At the r2SCAN meta-GGA level, an α-In2Se3-type Ga2S3 monolayer (ε_biaxial = +2%, optimised from a polar initial guess, 4-coordinated metal side down and 6-coordinated side up) (remark: not checked against measurements) shows an a-axis lattice constant of 3.680 Å, a thickness d (outermost atomic plane to outermost atomic plane) of 5.83 Å, a height of the middle anion above the metals' mean of 0.331 Å, a P_2D (out of plane, positive upward) of -13.36 pC/m, a change in electrostatic potential from the vacuum below to the vacuum above of -1.509 V and a mean in-plane 2D stress (positive if tensile) of 2.90 N/m.

At the optB86b-vdW level, a 5-layer stack of InSe in AbbA BccB CaaC AbbA BccB stacking (stacking sequence read from the bottom up, capital letters denote anions) (remark: not checked against measurements) shows an in-plane lattice constant held at the single-layer value of 4.022 Å, a binding energy per interface between layers of 18.84 meV/Å^2, an electrostatic potential offset between vacuum plateaus (top minus bottom) of -25.7 mV and a P_2D (out of plane, positive upward) of -0.228 pC/m.

According to DFT-LDA, an antiparallel bilayer of GaSe sliding from AbbA BaaB to AbbA CbbC stacking (stacking sequence read from the bottom up, capital letters denote anions) (remark: not checked against measurements) has an in-plane lattice constant held at the single-layer value of 3.706 Å, a sliding barrier (out of AbbA BaaB stacking) of 14.32 meV per unit cell, a sliding barrier per area (out of AbbA BaaB stacking) of 1.204 meV/Å², a sliding barrier (out of AbbA CbbC stacking) of 13.92 meV per unit cell and a peak interlayer shear stress (out of AbbA BaaB stacking) of 268 MPa.

At the r2SCAN+rVV10 level, few-layer MoSe2 (N = 3, stacking order AbA BcB CbC) (stacking sequence read from the bottom up, capital letters denote anions) shows an in-plane lattice constant held at the single-layer value of 3.302 Å.

According to rev-vdW-DF2, anti-aligned bilayer HfSe2 under interlayer sliding (initial stacking AbC AcB, final stacking AbC BaC) (4 GPa pressure applied perpendicular to the layers, first letter is the lowest site, anion sites in capitals) (remark: not checked against measurements) has an in-plane lattice constant held at the single-layer value of 3.734 Å, a change in the vacuum-to-vacuum electric potential difference, top minus bottom of -207.7 mV, a switchable 2D polarisation (half the magnitude of the change in vertical dipole per unit area) of 0.920 pC/m, a 2D elastic stiffness constant C11 of the monolayer of 72.4 N/m and a 2D elastic stiffness constant C12 of the monolayer of 13.2 N/m.

According to optB86b-vdW, a WS2/MoS2/WS2 trilayer with AbA CaC AcA stacking (bottom to top) (stacking sequence read from the bottom up, capital letters denote anions, lattice-matched by strain) (remark: not checked against measurements) has an a-axis lattice constant of 3.166 Å, a binding energy per interface between layers of 25.21 meV/Å^2, an electrostatic potential offset between vacuum plateaus (top minus bottom) of 57.0 mV and a P_2D (out of plane, positive upward) of 0.505 pC/m.

At the rev-vdW-DF2 level, anti-aligned bilayer ZrSe2 under interlayer sliding (initial stacking AbC AcB, final stacking AbC BaC) (4 GPa pressure applied perpendicular to the layers, first letter is the lowest site, anion sites in capitals) (remark: not checked against measurements) shows an in-plane lattice constant held at the single-layer value of 3.768 Å, a change in the vacuum-to-vacuum electric potential difference, top minus bottom of -207.7 mV, a switchable 2D polarisation (half the magnitude of the change in vertical dipole per unit area) of 0.920 pC/m, a 2D elastic stiffness constant C11 of the monolayer of 67.3 N/m and a 2D elastic stiffness constant C12 of the monolayer of 12.7 N/m.

At the r2SCAN+rVV10 level, a 5-layer stack of GaS in AbbA CaaC AbbA CaaC AbbA stacking (sites lettered from the bottom, anions in capitals) shows an in-plane lattice constant held at the single-layer value of 3.576 Å.

According to DFT-LDA, 4L-WSe2 (AbA BcB AbA BaB) (stacking sequence read from the bottom up, capital letters denote anions) (remark: not checked against measurements) has an in-plane lattice constant held at the single-layer value of 3.252 Å, an electrostatic potential offset between vacuum plateaus (top minus bottom) of -1.0 mV and a P_2D (out of plane, positive upward) of -0.009 pC/m.

At the DFT-LDA level, a 3-layer MoS2 slab with the stacking sequence AbA BcB CaC (stacking sequence read from the bottom up, capital letters denote anions) (remark: not checked against measurements) shows an in-plane lattice constant held at the single-layer value of 3.120 Å, an electrostatic potential offset between vacuum plateaus (top minus bottom) of -168.0 mV and a P_2D (out of plane, positive upward) of -1.488 pC/m.

According to DFT-LDA, a parallel SnS2 (top)/HfS2 (bottom) bilayer along the AbC AbC → AbC BcA sliding path (stacking sequence read from the bottom up, capital letters denote anions, lattice-matched by strain) (remark: not checked against measurements) has an a-axis lattice constant of 3.591 Å, a change in the vacuum-to-vacuum electric potential difference, top minus bottom of -40.2 mV, a switchable 2D polarisation (half the magnitude of the change in vertical dipole per unit area) of 0.178 pC/m, a sliding barrier (out of AbC AbC stacking) of 26.93 meV per unit cell, a sliding barrier per area (out of AbC AbC stacking) of 2.412 meV/Å² and a sliding barrier (out of AbC BcA stacking) of 4.93 meV per unit cell.

According to r2SCAN+rVV10, a 5-layer stack of BN in Ab Bc Ca Ac Ba stacking (stacking sequence read from the bottom up, capital letters denote anions) has an in-plane lattice constant held at the single-layer value of 2.498 Å.

At the DFT-LDA level, a sliding parallel H-MoTe2 bilayer (initial stacking AbA BcB, final stacking AbA CaC) (stacking sequence read from the bottom up, capital letters denote anions) (remark: not checked against measurements) shows an in-plane lattice constant held at the single-layer value of 3.465 Å, a change in the vacuum-to-vacuum electric potential difference, top minus bottom of 139.0 mV, a switchable 2D polarisation (half the magnitude of the change in vertical dipole per unit area) of 0.615 pC/m, a potential energy barrier for sliding one layer over the other of 26.40 meV per unit cell, an energy barrier per unit area for interlayer sliding of 2.540 meV/Å^2 and an interlayer shear strength of 652 MPa.

At the DFT-LDA level, a parallel bilayer of WS2 sliding from AbA BcB to AbA CaC stacking (under a vertical pressure of 0.5 GPa, sites lettered from the bottom, anions in capitals) (remark: not checked against measurements) shows an in-plane lattice constant held at the single-layer value of 3.131 Å, a change in the vacuum-to-vacuum electric potential difference, top minus bottom of 180.0 mV, a switchable 2D polarisation (half the magnitude of the change in vertical dipole per unit area) of 0.797 pC/m, a potential energy barrier for sliding one layer over the other of 21.31 meV per unit cell, an energy barrier per unit area for interlayer sliding of 2.510 meV/Å^2 and an interlayer shear strength of 711 MPa.

According to r2SCAN+rVV10, a stack of α-In2Se3-type Ga2Se3 (fourfold side down), α-In2Se3-type Ga2Se3 (fourfold side up) and α-In2Se3-type Ga2Se3 (fourfold side down) (bottom to top) in AbBcA BaCcB CaAbC stacking (sites lettered from the bottom, anions in capitals) (remark: not checked against measurements) has an in-plane lattice constant held at the single-layer value of 3.776 Å, a magnitude of the electrostatic potential step across a lone α-In2Se3-type Ga2Se3 layer on this lattice of 1.285 V, a binding energy per interface between layers of 16.19 meV/Å^2, an electrostatic potential offset between vacuum plateaus (top minus bottom) of -1262.9 mV and a P_2D (out of plane, positive upward) of -11.182 pC/m.

According to optB86b-vdW, monolayer HfS2 sliding on monolayer ZrS2 from the antiparallel AbC AcB to the antiparallel AbC BaC configuration (stacking sequence read from the bottom up, capital letters denote anions, lattice-matched by strain) (remark: not checked against measurements) has an a-axis lattice constant of 3.633 Å, a change in the vacuum-to-vacuum electric potential difference, top minus bottom of -94.1 mV and a switchable 2D polarisation (half the magnitude of the change in vertical dipole per unit area) of 0.416 pC/m.

At the DFT-LDA level, CuInP2S6-type monolayer CuInP2S6 (initially polar structure relaxed under +2% biaxial strain, P pointing up) (remark: not checked against measurements) shows an a-axis lattice constant of 6.105 Å, a thickness d (outermost atomic plane to outermost atomic plane) of 3.30 Å, a P_2D (out of plane, positive upward) of 3.660 pC/m, a change in electrostatic potential from the vacuum below to the vacuum above of 0.413 V and a mean in-plane 2D stress (positive if tensile) of 1.76 N/m.

At the optB86b-vdW level, a bilayer of α-In2Se3 (fourfold side up) on α-In2Se3 (fourfold side down) sliding from AbBcA BaCcB to AbBcA CbAaC stacking (under a vertical pressure of 2 GPa, sites lettered from the bottom, anions in capitals) (remark: not checked against measurements; a layer's own planes slip at some shifts, so it may keep its form only by symmetry) shows an in-plane lattice constant held at the single-layer value of 4.047 Å, a change in the vacuum-to-vacuum electric potential difference, top minus bottom of -97.4 mV and a switchable 2D polarisation (half the magnitude of the change in vertical dipole per unit area) of 0.431 pC/m.

At the optB86b-vdW level, a 3-layer stack of WSi2N4 in AbBcBbA BaAcAaB AbBcBbA stacking (stacking sequence read from the bottom up, capital letters denote anions) (remark: not checked against measurements) shows an in-plane lattice constant held at the single-layer value of 2.908 Å, a binding energy per interface between layers of 30.07 meV/Å^2, an electrostatic potential offset between vacuum plateaus (top minus bottom) of 0.0 mV and a P_2D (out of plane, positive upward) of 0.000 pC/m.

According to r2SCAN+rVV10, monolayer MoSe2 capped with two WSe2 layers in an overall AbA BaB AbA registry (stacking sequence read from the bottom up, capital letters denote anions, lattice-matched by strain) (remark: not checked against measurements) has an a-axis lattice constant of 3.303 Å, a biaxial lattice strain on MoSe2 of 0.02 %, a biaxial lattice strain on WSe2 of -0.01 %, a binding energy per interface between layers of 22.18 meV/Å^2, an electrostatic potential offset between vacuum plateaus (top minus bottom) of 35.3 mV and a P_2D (out of plane, positive upward) of 0.313 pC/m.

At the rev-vdW-DF2 level, a parallel-aligned van der Waals bilayer of CdBr2 atop InSe undergoing the AbbA BcA to AbbA CaB sliding transition (stacking sequence read from the bottom up, capital letters denote anions, lattice-matched by strain) (remark: not checked against measurements) shows an a-axis lattice constant of 4.014 Å, a change in the vacuum-to-vacuum electric potential difference, top minus bottom of 15.9 mV and a switchable 2D polarisation (half the magnitude of the change in vertical dipole per unit area) of 0.071 pC/m.

At the optB86b-vdW level, a 3-layer stack of MoSi2N4 in AbBcBbA BaAcAaB AbBcBbA stacking (sites lettered from the bottom, anions in capitals) (remark: not checked against measurements) shows an in-plane lattice constant held at the single-layer value of 2.903 Å, a binding energy per interface between layers of 29.38 meV/Å^2, an electrostatic potential offset between vacuum plateaus (top minus bottom) of 0.0 mV and a P_2D (out of plane, positive upward) of 0.000 pC/m.

At the DFT-LDA level, a bilayer of α-In2Se3-type In2S3 (fourfold side up) on α-In2Se3-type In2S3 (fourfold side down) sliding from AbBcA BcAaB to AbBcA CaBbC stacking (stacking sequence read from the bottom up, capital letters denote anions) (remark: not checked against measurements) shows an in-plane lattice constant held at the single-layer value of 3.824 Å and a peak interlayer shear stress (out of AbBcA BcAaB stacking) of 450 MPa.

According to DFT-LDA, a bilayer of H-MoSTe (S-Mo-Te from the bottom) on WSe2 sliding from AbA BcB to AbA CaC stacking (stacking sequence read from the bottom up, capital letters denote anions, lattice-matched by strain) (remark: not checked against measurements) has an a-axis lattice constant of 3.271 Å, a change in the vacuum-to-vacuum electric potential difference, top minus bottom of 194.1 mV, a switchable 2D polarisation (half the magnitude of the change in vertical dipole per unit area) of 0.859 pC/m, a sliding barrier (out of AbA BcB stacking) of 29.01 meV per unit cell, a sliding barrier per area (out of AbA BcB stacking) of 3.130 meV/Å² and an activation energy for sliding away from AbA CaC stacking of 14.94 meV per unit cell.

According to optB86b-vdW, anti-aligned bilayer HfS2 under interlayer sliding (initial stacking AbC AcB, final stacking AbC BaC) (1 GPa pressure applied perpendicular to the layers, first letter is the lowest site, anion sites in capitals) (remark: not checked against measurements) has an in-plane lattice constant held at the single-layer value of 3.612 Å, a change in the vacuum-to-vacuum electric potential difference, top minus bottom of -99.7 mV, a switchable 2D polarisation (half the magnitude of the change in vertical dipole per unit area) of 0.441 pC/m, a 2D elastic stiffness constant C11 of the monolayer of 84.6 N/m and a 2D elastic stiffness constant C12 of the monolayer of 14.8 N/m.

At the r2SCAN+rVV10 level, monolayer PtSe2 sliding on monolayer HfS2 from the antiparallel AbC AcB to the antiparallel AbC BaC configuration (stacking sequence read from the bottom up, capital letters denote anions, lattice-matched by strain) (remark: not checked against measurements) shows an a-axis lattice constant of 3.657 Å, a biaxial lattice strain on HfS2 of 0.82 %, a biaxial lattice strain on PtSe2 of -0.82 %, a change in the vacuum-to-vacuum electric potential difference, top minus bottom of -82.2 mV, a switchable 2D polarisation (half the magnitude of the change in vertical dipole per unit area) of 0.364 pC/m and an interlayer binding energy (in AbC AcB stacking) of 17.64 meV/Å².

At the rev-vdW-DF2 level, a bilayer of WSSe (S-W-Se from the bottom) on WSSe (Se-W-S from the bottom) sliding from AbA BaB to AbA CbC stacking (sites lettered from the bottom, anions in capitals) (remark: not checked against measurements) shows an in-plane lattice constant held at the single-layer value of 3.234 Å.

At the rev-vdW-DF2 level, anti-aligned bilayer SnSe2 under interlayer sliding (initial stacking AbC AcB, final stacking AbC BaC) (4 GPa pressure applied perpendicular to the layers, first letter is the lowest site, anion sites in capitals) (remark: not checked against measurements) shows an in-plane lattice constant held at the single-layer value of 3.838 Å, a change in the vacuum-to-vacuum electric potential difference, top minus bottom of -111.2 mV, a switchable 2D polarisation (half the magnitude of the change in vertical dipole per unit area) of 0.492 pC/m, a 2D elastic stiffness constant C11 of the monolayer of 62.0 N/m and a 2D elastic stiffness constant C12 of the monolayer of 14.7 N/m.

At the r2SCAN+rVV10 level, a bilayer of MoSSe (Se-Mo-S from the bottom) on WSe2 sliding from AbA BcB to AbA CaC stacking (stacking sequence read from the bottom up, capital letters denote anions, lattice-matched by strain) (remark: not checked against measurements) shows an a-axis lattice constant of 3.269 Å, a biaxial lattice strain on WSe2 of -1.04 %, a biaxial strain of the MoSSe (Se-Mo-S from the bottom) layer of 1.03 %, a magnitude of the electrostatic potential step across a lone MoSSe layer on this lattice of 0.732 V, a change in the vacuum-to-vacuum electric potential difference, top minus bottom of 82.5 mV and a switchable 2D polarisation (half the magnitude of the change in vertical dipole per unit area) of 0.365 pC/m.

At the optB86b-vdW level, a parallel PtSe2 (top)/ZrS2 (bottom) bilayer along the AbC AbC → AbC BcA sliding path (stacking sequence read from the bottom up, capital letters denote anions, lattice-matched by strain) (remark: not checked against measurements) shows an a-axis lattice constant of 3.682 Å, a change in the vacuum-to-vacuum electric potential difference, top minus bottom of 56.4 mV and a switchable 2D polarisation (half the magnitude of the change in vertical dipole per unit area) of 0.250 pC/m.

According to r2SCAN+rVV10, a parallel bilayer of ZrS2 on GaSe sliding from AbbA BcA to AbbA CaB stacking (sites lettered from the bottom, anions in capitals, strained to a common lattice) (remark: not checked against measurements) has an a-axis lattice constant of 3.715 Å, a biaxial lattice strain on GaSe of -0.96 %, a biaxial lattice strain on ZrS2 of 1.04 %, a change in the vacuum-to-vacuum electric potential difference, top minus bottom of 50.8 mV, a switchable 2D polarisation (half the magnitude of the change in vertical dipole per unit area) of 0.225 pC/m and an interlayer binding energy (in AbbA BcA stacking) of 16.01 meV/Å².

According to rev-vdW-DF2, a parallel bilayer of SnS2 sliding from AbC AbC to AbC BcA stacking (stacking sequence read from the bottom up, capital letters denote anions) (remark: not checked against measurements) has an in-plane lattice constant held at the single-layer value of 3.676 Å.